First-principles data

Q: What does rev-vdW-DF2 on r2SCAN+rVV10 geometries give for the reaction Ti-O + H2O → Ti-OH + H-O of one molecule with one Ti-O bond in TiO₂ glass (at one 1.77 Å bond picked as typical, with the attacked Ti bonded to 6 O, and the leaving O to 2 Ti at an angle of 155° to the bond) (remark: not checked against measurements; a learned potential made the glass; other bonds change too; the search is unsure in glasses with a metal)?
A: The energy of the molecule beside the bond before it reacts (relative to the free gas and the empty glass) is 0.35 eV.

Q: What does rev-vdW-DF2 on r2SCAN+rVV10 geometries give for the reaction Si-CH3 + HCl → Si-Cl + CH4 of one molecule with one Si-CH3 bond in Si₂₂C₂₂O₃₃H₆₆ model of organosilicate glass (SiCOH) with a methyl-to-silicon ratio of 1 (at one 1.84 Å bond picked as typical, with the attacked Si bonded to 3 O and 1 C, and the leaving C to 3 H and 1 Si at angles of 111°, 111° and 111° to the bond) (remark: not checked against measurements; the glass is a bond-switching model)?
A: The energy of the molecule beside the bond before it reacts (relative to the free gas and the empty glass) is -0.50 eV.

Task: estimate the PBE0-D3(BJ) on r2SCAN+rVV10 geometries result for the reaction Si-CH3 + H2O → Si-OH + CH4 of one molecule with one Si-CH3 bond in amorphous SiC:H with a hydrogen content of 42 at.% (simulation cell Si₄₀C₄₄H₆₀) (at one 1.88 Å bond picked as typical, with the attacked Si bonded to 4 C, and the leaving C to 3 H and 1 Si at angles of 106°, 108° and 120° to the bond) (remark: not checked against measurements; the glass is a bond-switching model).
Answer: energy of the molecule beside the bond before it reacts (relative to the free gas and the empty glass) -0.21 eV

Task: estimate the r2SCAN+rVV10 result for the reaction Si-CH3 + H2 → Si-H + CH4 of one molecule with one Si-CH3 bond in hydrogenated amorphous silicon carbonitride (a-SiCN:H, 39 at.% H, Si₃₆N₂₂C₂₈H₅₄ cell) (at one 1.87 Å bond picked as typical, with the attacked Si bonded to 1 H and 3 C, and the leaving C to 3 H and 1 Si at angles of 105°, 113° and 114° to the bond) (remark: not checked against measurements; the glass is a bond-switching model).
Answer: energy of the molecule beside the bond before it reacts (relative to the free gas and the empty glass) -0.13 eV

Q: What does rev-vdW-DF2 on r2SCAN+rVV10 geometries give for the reaction Si-N + H2O → Si-OH + H-N of one molecule with one Si-N bond in Si-rich a-SiN:H with 13 at.% H (Si₅₂N₅₆H₁₆ model) (at one 1.81 Å bond picked for a low product, with the attacked Si bonded to 1 H, 2 N and 1 Si, and the leaving N to 3 Si at angles of 107° and 133° to the bond) (remark: not checked against measurements; the glass is a bond-switching model; includes a lasting rearrangement of the glass)?
A: The energy of the molecule beside the bond before it reacts (relative to the free gas and the empty glass) is -0.34 eV.

Q: What does PBE0-D3(BJ) on r2SCAN+rVV10 geometries give for the reaction Si-O + H2 → Si-H + H-O of one molecule with one Si-O bond in HfSiO₄ glass (at one 1.65 Å bond picked as typical, with the attacked Si bonded to 4 O, and the leaving O to 1 Si and 2 Hf at angles of 95° and 127° to the bond) (remark: not checked against measurements; a learned potential made the glass; the search is unsure in glasses with a metal)?
A: The energy of the molecule beside the bond before it reacts (relative to the free gas and the empty glass) is -0.10 eV.

Q: What does rev-vdW-DF2 on r2SCAN+rVV10 geometries give for the reaction Si-OH + H2 → Si-H + H2O of one molecule with one Si-OH bond in amorphous SiO2 with one OH group to six Si (modelled as Si36O75H6) (at one 1.62 Å bond picked as typical, with the attacked Si bonded to 4 O, and the leaving O to 1 H and 1 Si at an angle of 116° to the bond) (remark: not checked against measurements; the glass is a bond-switching model)?
A: The energy of the molecule beside the bond before it reacts (relative to the free gas and the empty glass) is 0.12 eV.

Q: What does r2SCAN on r2SCAN+rVV10 geometries give for the reaction Ga-O + H2 → Ga-H + H-O of one molecule with one Ga-O bond in InGaZnO₄ glass (at one 1.89 Å bond picked for a low transition state, with the attacked Ga bonded to 5 O, and the leaving O to 2 Ga and 1 Zn at angles of 96° and 149° to the bond) (remark: not checked against measurements; a learned potential made the glass; other bonds change too; the search is unsure in glasses with a metal)?
A: The energy of the molecule beside the bond before it reacts (relative to the free gas and the empty glass) is 0.99 eV.

Q: What does r2SCAN+rVV10 give for the reaction Si-O + H2O → Si-OH + H-O of one molecule with one Si-O bond in Al₂SiO₅ glass (at one 1.6 Å bond picked as typical, with the attacked Si bonded to 4 O, and the leaving O to 2 Si at an angle of 137° to the bond) (remark: not checked against measurements; a learned potential made the glass; other bonds change too; the search is unsure in glasses with a metal)?
A: The energy of the molecule beside the bond before it reacts (relative to the free gas and the empty glass) is -0.68 eV.

Task: estimate the PBE0-D3(BJ) on r2SCAN+rVV10 geometries result for the reaction Si-N + NH3 → Si-NH2 + H-N of one molecule with one Si-N bond in amorphous SiBCN (hydrogen content 8 at.%, cell composition Si₂₈B₂₄N₅₄C₈H₁₀) (at one 1.74 Å bond picked as typical, with the attacked Si bonded to 4 N, and the leaving N to 1 B and 2 Si at angles of 116° and 121° to the bond) (remark: not checked against measurements; the glass is a bond-switching model; other bonds change too; this glass's gap and easiest reactions may be those of defects).
Answer: energy of the molecule beside the bond before it reacts (relative to the free gas and the empty glass) 0.17 eV

Q: What does rev-vdW-DF2 on r2SCAN+rVV10 geometries give for the reaction Ta-N + H2O → Ta-OH + H-N of one molecule with one Ta-N bond in Ta₃N₅ glass (at one 2.09 Å bond picked as typical, with the attacked Ta bonded to 5 N, and the leaving N to 4 Ta at angles of 97°, 99° and 148° to the bond) (remark: not checked against measurements; a learned potential made the glass; other bonds change too; the search is unsure in glasses with a metal)?
A: The energy of the molecule beside the bond before it reacts (relative to the free gas and the empty glass) is -0.48 eV.

Q: What does rev-vdW-DF2 on r2SCAN+rVV10 geometries give for the reaction Nb-O + H2O → Nb-OH + H-O of one molecule with one Nb-O bond in Nb₂O₅ glass (at one 1.91 Å bond picked as typical, with the attacked Nb bonded to 5 O, and the leaving O to 2 Nb at an angle of 151° to the bond) (remark: not checked against measurements; a learned potential made the glass; other bonds change too; the search is unsure in glasses with a metal)?
A: The energy of the molecule beside the bond before it reacts (relative to the free gas and the empty glass) is -0.97 eV.